Computed values

Crystal & Symmetry & Theory & Result \\
\hline
Mg3BeSe4 & I-42m & the study of doping limits (r2SCAN, against HSE06's band edges) & n-type doping limit below the conduction band minimum 0.26 eV; p-type Fermi-level pinning energy above the valence-band maximum 0.20 eV; higher of the two doping limits, each measured into the gap from its band edge 0.26 eV \\
CuHg$_2$AlS$_4$ & I-4, No. 82 & the study of doping limits (r2SCAN, against HSE06's band edges) & n-type doping limit below the conduction band minimum 0.11 eV; p-type Fermi-level pinning energy above the valence-band maximum 0.33 eV \\
magnesium tin nitride & Pna2$_1$, No. 33 & the study of doping limits (r2SCAN+rVV10, against HSE06's band edges) & n-type doping limit below the conduction band minimum -0.54 eV; p-type Fermi-level pinning energy above the valence-band maximum 1.18 eV; higher of the two doping limits, each measured into the gap from its band edge 1.18 eV \\
barium zinc tantalate & P-3m1, No. 164 & the study of doping limits (r2SCAN, against HSE06's band edges) & n-type doping limit below the conduction band minimum 0.73 eV; p-type Fermi-level pinning energy above the valence-band maximum 1.60 eV \\
KZnScTe$_3$ & Cmcm, No. 63 & the study of doping limits (r2SCAN, against HSE06's band edges) & n-type doping limit below the conduction band minimum 0.29 eV; p-type Fermi-level pinning energy above the valence-band maximum -0.37 eV \\
MgZrN$_2$ & I4$_1$/amd, No. 141 & the study of doping limits (r2SCAN, against HSE06's band edges) & n-type doping limit below the conduction band minimum -0.59 eV; p-type Fermi-level pinning energy above the valence-band maximum 1.24 eV \\
barium antimonate & P-31m, No. 162 & the study of doping limits (r2SCAN, against HSE06's band edges) & n-type doping limit below the conduction band minimum -0.79 eV \\
AgZn$_2$GaSe$_4$ & I-42m, No. 121 & the study of doping limits (r2SCAN, against HSE06's band edges) & n-type doping limit below the conduction band minimum 0.428 eV; p-type Fermi-level pinning energy above the valence-band maximum 0.39 eV \\
ordered Mg$_{0.5}$Zn$_{0.5}$Te & P-4m2, No. 115 & the study of doping limits (r2SCAN, against HSE06's band edges) & n-type doping limit below the conduction band minimum 0.17 eV; p-type Fermi-level pinning energy above the valence-band maximum -0.08 eV \\
Hg2ZnSe3 & Cc & the study of doping limits (r2SCAN+rVV10, against HSE06's band edges) & n-type doping limit below the conduction band minimum -0.61 eV; p-type Fermi-level pinning energy above the valence-band maximum -0.15 eV \\
Rb$_3$BAs$_2$ & C2/c, No. 15 & the study of doping limits (r2SCAN, against HSE06's band edges) & n-type doping limit below the conduction band minimum -0.26 eV; p-type Fermi-level pinning energy above the valence-band maximum -0.12 eV; lesser of the p-type doping limit above E$_V$ and the n-type doping limit below E$_C$ -0.26 eV \\
α-ScO(OH) & Pnma & the study of doping limits (r2SCAN+rVV10, against HSE06's band edges) & n-type doping limit below the conduction band minimum 2.694 eV; p-type Fermi-level pinning energy above the valence-band maximum 1.61 eV \\
NaAlTe$_2$ & I4/mcm, No. 140 & the study of doping limits (r2SCAN+rVV10, against HSE06's band edges) & n-type doping limit below the conduction band minimum 0.61 eV; p-type Fermi-level pinning energy above the valence-band maximum -0.32 eV \\
alpha-Hf2O(PO4)2 & C2/m & the study of doping limits (r2SCAN, against HSE06's band edges) & n-type doping limit below the conduction band minimum 1.34 eV; p-type Fermi-level pinning energy above the valence-band maximum 0.86 eV \\
Ga4SnSb2Te & I-42m & the study of doping limits (r2SCAN, against HSE06's band edges) & n-type doping limit below the conduction band minimum 0.35 eV; p-type Fermi-level pinning energy above the valence-band maximum 0.10 eV \\
SmZnPO & R-3m, No. 166 & the study of doping limits (r2SCAN+rVV10, against HSE06's band edges) & n-type doping limit below the conduction band minimum 0.51 eV; p-type Fermi-level pinning energy above the valence-band maximum -0.70 eV; lesser of the p-type doping limit above E$_V$ and the n-type doping limit below E$_C$ -0.70 eV \\
strontium thiogallate & Cccm, No. 66 & the study of doping limits (r2SCAN, against HSE06's band edges) & n-type doping limit below the conduction band minimum 0.55 eV; p-type Fermi-level pinning energy above the valence-band maximum 0.45 eV \\
AlSb & F-43m & the study of doping limits (r2SCAN, against HSE06's band edges) & n-type doping limit below the conduction band minimum -0.04 eV; p-type Fermi-level pinning energy above the valence-band maximum -0.58 eV; lesser of the p-type doping limit above E$_V$ and the n-type doping limit below E$_C$ -0.58 eV \\
ordered MgTe$_{0.5}$Se$_{0.5}$ & R3m, No. 160 & the study of doping limits (r2SCAN+rVV10, against HSE06's band edges) & n-type doping limit below the conduction band minimum -0.60 eV; p-type Fermi-level pinning energy above the valence-band maximum 0.13 eV; higher of the two doping limits, each measured into the gap from its band edge 0.13 eV \\
CdSb-type zinc monoarsenide & - & the study of doping limits (r2SCAN, against HSE06's band edges) & n-type doping limit below the conduction band minimum 0.22 eV; p-type Fermi-level pinning energy above the valence-band maximum -0.69 eV \\
BaZnGeSe4 & Ama2 & the study of doping limits (r2SCAN, against HSE06's band edges) & n-type doping limit below the conduction band minimum 0.24 eV; p-type Fermi-level pinning energy above the valence-band maximum 0.53 eV; higher of the two doping limits, each measured into the gap from its band edge 0.53 eV \\
monoclinic Y2O3 & C2/m & the study of doping limits (r2SCAN, against HSE06's band edges) & n-type doping limit below the conduction band minimum -0.19 eV; p-type Fermi-level pinning energy above the valence-band maximum 0.99 eV \\
Hg3S2F2 & I213 & the study of doping limits (r2SCAN+rVV10, against HSE06's band edges) & n-type doping limit below the conduction band minimum 0.19 eV; p-type Fermi-level pinning energy above the valence-band maximum 1.51 eV; higher of the two doping limits, each measured into the gap from its band edge 1.51 eV \\
ordered AgGaSe$_{1.5}$S$_{0.5}$ & C2, No. 5 & the study of doping limits (r2SCAN, against HSE06's band edges) & n-type doping limit below the conduction band minimum 0.36 eV; p-type Fermi-level pinning energy above the valence-band maximum -0.16 eV \\